DFT results

Within r2SCAN, Cs4BiH [Cmc21] is found to have an electronic permittivity by r2SCAN of 6.09.
Within r2SCAN, monoclinic Al<sub>3</sub>BO<sub>6</sub> [P2<sub>1</sub>] is found to have an electronic permittivity by r2SCAN of 3.01.
chalcopyrite copper aluminum disulfide was studied in r2SCAN, where its electronic permittivity by r2SCAN equals 6.02.
La2Be2TiO7 [C2/c] was studied in r2SCAN, where its electronic permittivity by r2SCAN equals 4.64.
Within r2SCAN, monoclinic BiSiS<sub>3</sub> [P2<sub>1</sub>/c] is found to have an electronic permittivity by r2SCAN of 8.64.
Within r2SCAN, orthorhombic AlSiO<sub>6</sub>P [I222] is found to have an electronic permittivity by r2SCAN of 1.88.
Within r2SCAN, monoclinic strontium metasilicate [Cm] is found to have an electronic permittivity by r2SCAN of 2.66.
tetragonal PdPbF<sub>4</sub> [I4/mcm] was studied in r2SCAN, where its electronic permittivity by r2SCAN equals 3.51.
Within r2SCAN, rhombohedral B<sub>4</sub>SeS<sub>3</sub> [R-3m] is found to have an electronic permittivity by r2SCAN of 5.76.
Within r2SCAN, triclinic Ga<sub>4</sub>SeS<sub>5</sub> [P1] is found to have an electronic permittivity by r2SCAN of 5.81.
Within r2SCAN, La2LuAlO6 [C2/m] is found to have an electronic permittivity by r2SCAN of 4.45.
Ca4PNCl2 [R-3m] was studied in r2SCAN, where its electronic permittivity by r2SCAN equals 4.97.